First-principles data

formula, space group, system, method, remark, result
L12 VCo3, -, "point defect Nb_Co, 1 out of 24", DFT-PBEsol, -, density of states within about 0.4 eV of the Fermi level 1.045 states/eV per atom
tetragonal La3CuN3, "P4/mmm, no. 123", -, DFT-r2SCAN, -, density of states within about 0.4 eV of the Fermi level 0.215 states/eV per atom
rhombohedral Nb3Mo3SnGe, "R3, no. 146", "neutral point defect Ge_Mo, simulation box of 32 atoms", DFT-PBEsol, -, density of states within about 0.4 eV of the Fermi level 0.565 states/eV per atom
NdGa6, P4/nbm, -, DFT-r2SCAN, -, density of states within about 0.4 eV of the Fermi level 1.232 states/eV per atom; spin polarisation near the Fermi level 79.94 %; largest spin moment on one atom 3.021 μB
hexagonal Hf2PdAl3, "P6_3/mmc, no. 194", -, DFT-r2SCAN, -, density of states within about 0.4 eV of the Fermi level 0.740 states/eV per atom
Ru2Ni5Ge2Si2, P3m1, -, DFT-HSE06, -, density of states within about 0.4 eV of the Fermi level 0.304 states/eV per atom
tetragonal FePt6Pd, "P4/mmm, no. 123", "neutral point defect V_Pd, simulation box of 32 atoms", DFT-PBEsol, -, density of states within about 0.4 eV of the Fermi level 1.055 states/eV per atom; spin polarisation near the Fermi level -7.41 %; largest spin moment on one atom 3.307 μB
hexagonal Ba5Al5Si, "P-6m2, no. 187", "neutral point defect V_Al (3-fold site), simulation box of 44 atoms", DFT-HSE06, doubtful, density of states within about 0.4 eV of the Fermi level 0.326 states/eV per atom
TaNb14Sn, P4/mmm, -, TM, -, density of states within about 0.4 eV of the Fermi level 1.162 states/eV per atom
tetragonal TiWRu3Co3, "P4mm, no. 99", "neutral point defect V_Co (next to 4 Co, 4 Ru and 4 W), simulation box of 32 atoms", DFT-PBEsol, -, density of states within about 0.4 eV of the Fermi level 1.133 states/eV per atom
tetragonal Rh2MoO6, "P4_2/mnm, no. 136", "neutral point defect O_i, simulation box of 36 atoms", DFT-HSE06, -, density of states within about 0.4 eV of the Fermi level 0.029 states/eV per atom
trigonal Ta6W6S12SbTe11, "P31m, no. 157", -, HSE06+D3(BJ), -, density of states within about 0.4 eV of the Fermi level 0.404 states/eV per atom
rhombohedral Hf2Ta5NbC8, "R3m, no. 160", "point defect Zr_Hf (site 2 of 2), x_Zr = 25%", r²SCAN+SOC, -, density of states within about 0.4 eV of the Fermi level 0.274 states/eV per atom
cubic Ca6InO8, "Fm-3m, no. 225", -, DFT-HSE06, "doubtful: the average over energy may be far from the value at the Fermi level itself, and can even change the other way", density of states within about 0.4 eV of the Fermi level 0.346 states/eV per atom
La2Pt3NiIn2, P3m1, -, DFT-HSE06, -, density of states within about 0.4 eV of the Fermi level 0.424 states/eV per atom
TiNbVSn, F-43m, "neutral Nb-on-Ti antisite, 32-atom cell", DFT-PBEsol, "doubtful: the moment doesn't fit the electron count, so bands are partly filled on this k-mesh", density of states within about 0.4 eV of the Fermi level 0.830 states/eV per atom; spin polarisation near the Fermi level -3.31 %; net spin moment of the cell 1.564 μB; largest spin moment on one atom 0.821 μB
tetragonal Y2CuZnAs2O2, "P-4m2, no. 115", -, DFT-r2SCAN, -, density of states within about 0.4 eV of the Fermi level 0.201 states/eV per atom
monoclinic Sr4Ni4Sn2Si3Ge3, "Cm, no. 8", -, HSEsol, -, density of states within about 0.4 eV of the Fermi level 0.339 states/eV per atom
WC-type NbN, "P-6m2, no. 187", "point defect Au_Nb, 1 out of 27", DFT-PBEsol, "doubtful: the average over energy may be far from the value at the Fermi level itself, and can even change the other way", density of states within about 0.4 eV of the Fermi level 0.146 states/eV per atom
Ru2PdNiGe4, Pm, -, WC, -, density of states within about 0.4 eV of the Fermi level 0.400 states/eV per atom
NiAs-type IrSn, -, "point defect Zr_Sn, x_Zr = 6.25%", DFT-r2SCAN, -, density of states within about 0.4 eV of the Fermi level 0.421 states/eV per atom
Ba5Ga2Sb, Fmmm, "neutral Ba vacancy (site 1 of 3), 32-atom cell", DFT-r2SCAN, -, density of states within about 0.4 eV of the Fermi level 0.873 states/eV per atom
trigonal Ru20CuRh11Pt8, "P3m1, no. 156", -, DFT-r2SCAN, -, density of states within about 0.4 eV of the Fermi level 1.122 states/eV per atom
hexagonal Ta2RuAl3, "P6_3/mmc, no. 194", "neutral point defect Ta_Ru, simulation box of 36 atoms", r²SCAN+D3(BJ)-ATM, -, density of states within about 0.4 eV of the Fermi level 0.600 states/eV per atom